First-principles data

r²SCAN gives MnPdAu (Imm2) a mean atomic volume of 15.8 Å³ per atom.
HSE06 gives SeOBrCl₃ (P1, triclinic) a computed band gap Eg of 3.26 eV.